DFT results

solid Cu(S2CNMe2)2, molecular crystal, space group C2/c, 4 formula units per primitive cell
functional: rev-vdW-DF2
remark: this method missed its lab check on differences between like compounds
zero-point contribution to ΔH_sub: -3.7 kJ mol⁻¹

low-density amorphous InGaZnO₄ (4.75 g/cm³), O atom (bonded to 1 In, 1 Ga and 1 Zn; 2.69 Å from the defect) at interstitial H (charge -1; as a hydroxyl; nearest metals Zn at 2.4 Å, Zn at 2.4 Å, Zn at 2.5 Å, Zn at 2.5 Å and Ga at 2.6 Å)
functional: r²SCAN
remark: such values missed their lab check; a learned potential made the glass; it may ionize in a larger cell; metals trap two of the electrons, and in HSE06 such forms are almost never as stable as charge +1
¹⁷O quadrupole coupling constant (C_Q): 3.73 MHz
η (EFG): 0.76

NiLuGe (Pnma, no. 62), r2SCAN structure, axes b < a < c
functional: PBEsol + Boltzmann transport with a constant mean free path
remark: the same calculation in r2SCAN missed its lab check; so anisotropic that a polycrystal's value can lie far from the mean
ordinary Hall coefficient R0 at 295 K in a weak field parallel to a (negative for electron-like carriers): 3.72 ×10⁻¹⁰ m³/C
ordinary RH at 295 K (H ∥ b, low-field limit, negative if electron-like): 1.20 ×10⁻¹⁰ m³/C
low-field ordinary RH (295 K, H ∥ c): 2.22 ×10⁻¹⁰ m³/C
ordinary RH at 295 K (low-field limit, directional average, negative if electron-like): 2.38 ×10⁻¹⁰ m³/C

a-HfO₂ (6.7 OH/nm²), reaction [C4H9S]* + HfCp(NMe2)3 → NMe2* + [C4H9S]Hf(C5H5)(NMe2)2 (HfCp(NMe2)3 = (cyclopentadienyl)tris(dimethylamido)hafnium) at a full inhibitor layer of butanethiol (bound by BuSH + OH* → C4H9S* + H2O; 3.3 per nm²), less one molecule per cell,, 1.19 nm² cell
functional: ωB97M-V//r2SCAN+rVV10
remark: not checked against measurements; one patch of a glass that a learned potential made; the separated products may be too high
overall energy change of reaction from isolated reactants to isolated products: 1.49 eV

BH₂/Ir(211) adsorption system
functional: rev-vdW-DF2
remark: this method missed its lab check; some starts fell apart, so it may be short-lived
formation energy relative to BH₃(g) and H₂(g): -2.45 eV

clean GaN:Sc (101̄0) (one Sc on the closest like outermost-layer site not bonded to the site of interest), reaction NH3(g) → NH2* + H* (dissociative adsorption; NH2 goes to the Ga atom and H to the N atom) at two bonded surface atoms (bare Ga and bare N), 1.32 nm² cell
functional: rev-vdW-DF2//r2SCAN+rVV10
remark: r2SCAN+rVV10 missed its lab check on barriers
TS energy vs. separated reactants: -0.55 eV
ΔE‡_rev: 2.07 eV

unpassivated TiN(100) surface, reaction MoO2Cl2 → MoO2Cl* + Cl* (dissociative adsorption), 1.16 nm² cell
functional: r2SCAN+rVV10
d(Mo–Cl) at the TS (bond cleaved): 3.94 Å
lower bound on the imaginary mode frequency at the first-order saddle point: 67 1/cm

beta-Si₃N₄, bismuth substitutional on silicon, net spin 0 μB at charge -1 and 1 μB at charge -2
functional: HISS
remark: it has rearranged away from the named sites; such values missed their lab check
FWHM at 0 K of the luminescence from hole capture by a centre of charge -2: 0.53 eV

a-SiO₂ with 4.1 OH/nm², etch step (*O)3Si(OH) + HF(g) → (*O)2SiF(OH) + *OH (HF breaking the Si-O back bond, with a neighbouring group of the surface as the proton's relay), at a site where one Si atom starts bonded to O at 1.60, O at 1.63, O at 1.64, O at 1.64 Å, 1.45 nm² cell
functional: RPBE//r2SCAN+rVV10
remark: not checked against measurements; one patch of a glass that a learned potential made; one site of one small amorphous model; the surface is metastable, as it has a lower form
binding energy of the reactant on the surface before reaction (negative if bound): -0.27 eV

Al-terminated θ-CuAl2(100) under a thin melt-quenched Al2O3 layer, layer of 52 atoms per nm², mean of 2 samples, cut with its top layer 1.09 Å above the next (Al) layer, 115 Å² surface cell
functional: LAK + Boltzmann transport
remark: the same calculation in r2SCAN missed its lab check on pure metals; a learned potential made the layer; the bare face reconstructs in this cell
non-specularity 1 − p of electron scattering (0 if specular): 0.727
resistivity size-effect coefficient per surface, Δρ × t, thick-film limit, average over current directions: 10.81 μΩ cm nm
thickness-normalized surface resistivity contribution, Δρ·t per surface, thick film, [001] current direction: 9.42 μΩ cm nm
thickness-normalized surface resistivity contribution, Δρ·t per surface, thick film, [010] current direction: 12.20 μΩ cm nm

Ge, silicon interstitial, neutral, 1e20 defects/cm³
functional: HSE06 (partly with r2SCAN force constants) + T-matrix and Boltzmann transport
remark: the same calculation in r2SCAN missed its lab check; from a small supercell, whose images affect the defect strongly
lattice thermal conductivity at 300 K with a boundary scattering length of 20 nm: 6.28 W m-1 K-1
lattice thermal conductivity at 300 K with a boundary scattering length of 100 nm: 11.2 W m-1 K-1
lattice thermal conductivity at 300 K with a boundary scattering length of 1000 nm: 18.7 W m-1 K-1

α-quartz GeO2 (P3121), F on O's site, charge 0, spin 1/2, about C1 symmetry, nucleus: O with 2 Ge at 1.74 to 1.77 Å, 1.77 Å from the atom with the most spin
functional: r2SCAN on HSE06 geometries
remark: this charge is never the stable one; in a test radical the isotropic part was over 25% off the all-electron value
isotropic hyperfine interaction with the oxygen-17 nucleus: -87.8 MHz
¹⁷O axial hyperfine parameter b with A∥ = a + 2b: -20.7 MHz

WF₆ on a hydroxylated hexagonal La₂O₃(0001) slab with 10.0 surface OH per nm², coverage 0.83 per nm², intact
functional: rev-vdW-DF2//r2SCAN+rVV10
remark: not checked against measurements; partly dissociated, with a bond stretched by over 18%; one of several forms of this termination; the surface is metastable, as it has a lower form; a bond of the surface opens
E_slab+ads − E_slab − E_ads,free: -3.17 eV

clean ruthenium (0001) surface, reaction CF3C2H4SH → C3H4F3S* + H* (by S-H scission), 1.01 nm² cell
functional: RPBE//r2SCAN+rVV10
remark: not checked against measurements
adsorbed-product state energy with respect to the isolated reactants: -1.89 eV

a-Al₂O₃ (7.2 OH/nm²), reaction C2H5O* + H* → EtOH at a full inhibitor layer of ethanol (bound by EtOH + OH* → C2H5O* + H2O; 5.4 per nm²), 1.11 nm² cell
functional: optB88-vdW//r2SCAN+rVV10
remark: r2SCAN+rVV10 missed its lab check on layers' densities and losses; one patch of a glass that a learned potential made; the slab has a lower form
barrier height: 0.26 eV
reaction energy with products adsorbed: 0.00 eV
E_rxn, separated final state: 0.88 eV
ΔE_des (gaseous product): 0.88 eV

gas-phase dissociative electron attachment e⁻ + triaz → (CH3)2CHNNN⁻ + iPr, parent molecule: the neutral radical of the 1,3-diisopropyltriazenido ligand
functional: r2SCAN-D4//ωB97X-D3(BJ)
remark: not checked against measurements
minimum energy thermochemically required for the reaction at 0 K: 0.46 eV

gas-phase insertion reaction of SiF₂ with ScCl₃ giving Sc(SiClF₂)Cl₂
functional: collision-limit rate theory on r2SCAN-D4//ωB97X-D3(BJ)
remark: the same calculation in ωB97M-V missed its lab check on rates; no saddle was found, and the real rate may be far lower; one step's saddle wasn't found in DFT; may be far slower at low pressure; the bond is only partly broken in the product
upper-bound log₁₀[k∞(100 °C)/(cm³ molec⁻¹ s⁻¹)]: -9.5
upper-bound log₁₀[k∞(200 °C)/(cm³ molec⁻¹ s⁻¹)]: -9.4
upper-bound log₁₀[k∞(300 °C)/(cm³ molec⁻¹ s⁻¹)]: -9.4
upper-bound log₁₀[k∞(400 °C)/(cm³ molec⁻¹ s⁻¹)]: -9.4

gaseous GaMe(OSiH3), name: methyl(siloxo)gallium
functional: ωB97X-D3(BJ)
E_ZPE: 1.762 eV

intermediate complex in the gas-phase oxidative addition reaction of RhCl(PF₃) with SiH₂Cl₂ yielding Rh(SiH₂Cl)Cl₂(PF₃), triplet, with both the old and the new bonds, off the path
functional: ωB97M-V//ωB97X-D3(BJ)
remark: not checked against measurements
relative enthalpy at 298 K (vs. separated reactants): -51.0 kJ mol⁻¹

Au, germanium-vacancy complex, in the lowest form on its migration path
functional: GGA-PBEsol
remark: a rival form or path lies close; this method missed its lab check
lowest eigenvalue of the elastic dipole tensor (positive for lattice expansion): -8.0 eV
median of the three elastic dipole tensor eigenvalues (positive when the crystal tends to expand): -7.9 eV
largest principal value of the elastic dipole tensor (positive for lattice expansion): -7.1 eV

isolated neutral Pd–Ag atom pair, lowest electronic state found, relative to the separate atoms
functional: scalar-relativistic MP2
remark: not checked against measurements
interatomic potential energy U(r) at r = 1 Å: 229.1 eV
interatomic potential energy U(r) at r = 1.1 Å: 148.2 eV
interatomic potential energy U(r) at r = 1.2 Å: 97.16 eV
interatomic potential energy U(r) at r = 1.3 Å: 62.64 eV
interatomic potential energy U(r) at r = 1.5 Å: 25.63 eV
interatomic potential energy U(r) at r = 1.6 Å: 16.05 eV

dissociative electron capture by gaseous HNO₃ to give NO₃ + H⁻, parent molecule: nitric acid
functional: ωB97M-V//ωB97X-D3(BJ)
remark: not checked against measurements
minimum energy thermochemically required for the reaction at 0 K: 3.67 eV

the gas-phase dissociation MeNO2 → CH2NO2 + H, parent molecule: nitromethane
functional: ωB97M-V//ωB97X-D3(BJ)
remark: not checked against measurements
bond dissociation energy (BDE) at 0 K: 4.29 eV

amorphous In-Ga-Zn-O (In:Ga:Zn = 1:3:2), Zn atom (bonded to 4 O at 1.94 to 2.05 Å), defect-free, quenched sample 4
functional: HSE06 on r2SCAN geometries
remark: such values missed their lab check; a learned potential made the glass; the sign means little, as η is near 1
⁶⁷Zn quadrupolar coupling constant C_Q: 7.7 MHz

4H-SiC, fluorine substitutional on carbon, 4H polytype, charge +2, spin 1/2, on the quasi-cubic site of C, about Cs symmetry, nucleus: Si with 4 C at 1.88 to 1.89 Å, 3.14 Å from the atom with the most spin
functional: DD-PBE0 on HSE06 geometries
remark: this charge is never the stable one
atomic spin population (Voronoi partitioning): 0.018 electrons

bare C54-TiSi2(001), MoCl5 adsorbed on a full inhibitor layer of pyridine (bound by pyridine → C5H4N* + H*; 3.8 per nm²), 1.57 nm² cell, gas at 10 Pa
functional: transition-state theory on rev-vdW-DF2//r2SCAN+rVV10
remark: not checked against measurements; the slab has a lower form; with estimated vibrations
log10 of the equilibrium site occupancy (fraction of sites) by the intact molecule at 400 °C, neglecting reactions: -0.1

Al (Fm-3m), Ti-F pair (Ti on Al's site and F off-centre on a vacant Al site), 108-site supercell, 3.52 Å apart, on lattice sites 3.99 Å apart, sharing 2 host neighbours, F beside 3 Al
functional: r²SCAN
change in relaxation volume upon pair formation: 0.2 Å3
max. displacement of a matrix atom: 0.19 Å
Bader charge on Ti: 0.91 e
shortest Ti-Al interatomic distance: 2.78 Å
Ti off-site displacement: 0.05 Å
Bader charge on F: -1.05 e

AlRh (Pm3̄m, no. 221), free-standing [111] nanowire (d = 0.44 nm), 6 atoms per repeat, as Al3Rh3
functional: RPBE on rescaled r2SCAN geometries
remark: this method missed its lab check on elements' work functions
work function: 4.57 eV

aqueous cleavage of the Al-N bond of [Al(OH)3-NH2]⁻ (a cluster model of AlN in an alkali) by H2O2 (keeping its O-O bond), 3 further explicit waters, etchant at 1 mol/L, a path on which the metal first binds the new group
functional: ωB97M-V/SMD//B3LYP-D4
remark: this method missed its lab check; the metal has fewer neighbors than in many solids, so may react far more easily than its film; the metal may hold too few waters; ωB97M-V's barriers on metals are below measured ones
ΔG‡ at 25 °C (maximum rise in G from the reactants or any prior minimum): 42.8 kJ mol⁻¹
lg(k/s⁻¹) per bond from Eyring theory at 25 °C and c(etchant) = 1 mol/L: 5.3

clean Si(001)-2×1, with its top layer of As, reaction In (adatom) + As (top layer) → In (top layer) + As (adatom) (incorporation of an adatom), 2.36 nm² cell
functional: HSE06-D3(BJ)//r2SCAN+rVV10
remark: not checked against measurements
incorporation energy (negative if favourable): 0.38 eV

aqueous half-reaction [Cu(H2PO4)(H2O)5]⁺ + e⁻ ⇌ [Cu(H2PO4)(H2O)3] + 2 H2O, ligand, in any protonation state: phosphate
functional: r2SCAN-D4/SMD//B3LYP-D4 with no outer waters and a literature proton hydration energy
remark: the same calculation in ωB97M-V/SMD missed its lab check; the method's mean absolute error on like measurements is 0.26 V
standard potential E° vs. SHE: 0.10 V

Si, substitutional vanadium impurity, charge -1, 2 unpaired electrons, no free-carrier scattering, 1e20 defects/cm³, 300 K, relaxation-time approximation
functional: PBEsol (partly with r2SCAN force constants) + T-matrix and Boltzmann transport
remark: the same calculation in r2SCAN missed its lab check on dopants that give free carriers; leaves out scattering by the defect's spin or reorientation; from a small supercell, whose images affect the defect strongly
phonon frequency at 50% cumulative lattice thermal conductivity: 1.4 THz
phonon mean free path ℓ at which the normalised accumulated κ is 50%: 1500 nm